DFT results

| formula | symmetry | case | method | remark | result |
|---|---|---|---|---|---|
| orthorhombic SrPdPtAs2 | Cmme | point defect Ag_Pt, 1-in-6 replacement | DFT (PBEsol) | - | substitution energy E_sub 1.10 eV |
| beta-InGaO3(100) surface | - | 12.7 Å slab | RPBE | - | electron affinity χ 4.54 eV |
| rhombohedral PbBrI | R3m | freestanding sheet, number of layers: 2 | DFT-LDA | - | theoretical VBM–CBM gap 2.33 eV |
| monoclinic lanthanum orthotantalate | P2_1/c | point defect V_Ta^{0}, 24-site supercell | WC | - | total magnetization of the cell 1 Bohr magnetons; maximum site-projected spin moment 0.368 Bohr magnetons |
| orthorhombic HfSnO4(100) surface | Cmmm | 3.4 Å slab | DFT (PBE) | - | mean nearest-neighbor separation 2.055 Å; slab thickness between the outermost nuclei 2.544 Å; shortest nearest-neighbor distance 2.053 Å |
| rhombohedral ordered Cd0.5Zn0.5S | R3m | point defect V_Cd^{0}, 28-site supercell | DFT-LDA | doubtful: the moment doesn't fit the electron count, so bands are partly filled on this k-mesh | total magnetization of the cell 0.675 Bohr magnetons; maximum site-projected spin moment 0.107 Bohr magnetons |
| orthorhombic ordered Li4Si0.5Ge0.5O4 | Amm2 | - | DFT-LDA | doubtful | directionally averaged hole effective mass (harmonic mean) 2.981 m_e |
| rhombohedral LiBiO3 (lithium bismuthate) | R-3c | (11-20)-oriented surface, 10.8 Å slab | DFT (PBEsol) | - | mean nearest-neighbor separation 1.953 Å; slab thickness between the outermost nuclei 10.21 Å; shortest nearest-neighbor distance 1.860 Å |